Computed values

At the rev-vdW-DF2 level, HCOOH adsorbed on CH2CHCH2-precovered Mo(110) with 2.7 CH2CHCH2 per nm² (lateral cell area: 1.12 nm²) shows a shortest bond from adsorbate O to surface Mo of 2.19 Å, a shortest bond from adsorbate C to surface Mo of 2.20 Å, a longest O-C bond length within the adsorbate of 1.49 Å, a C-H bond length within the adsorbate of 1.10 Å and a O-H bond length within the adsorbate of 0.98 Å.
According to rev-vdW-DF2, hexafluoroacetylacetone (enol) adsorbed on bare β-Mo2N(001) (non-dissociative adsorption, θ = 0.69 nm⁻²) (remark: the surface is metastable, as it has a lower form) has a shortest bond from adsorbate O to surface Mo of 2.09 Å.
At the r2SCAN+rVV10 level, atomic O adsorbed on a free monolayer of MoS2, with one top S in 16 missing (coverage 0.72 per nm²) shows a shortest bond from adsorbate O to surface Mo of 2.06 Å.
According to rev-vdW-DF2, O2 adsorbed on Si-terminated Mo3Si(110) has a shortest bond from adsorbate O to surface Mo of 1.95 Å, a shortest bond from adsorbate O to surface Si of 1.72 Å and a O-O bond length within the adsorbate of 1.49 Å.
According to rev-vdW-DF2, CH3O adspecies on the Si termination of Mo5Si3(110) has a shortest bond from adsorbate O to surface Mo of 2.10 Å, a longest C-H bond length within the adsorbate of 1.11 Å and a C-O bond length within the adsorbate of 1.43 Å.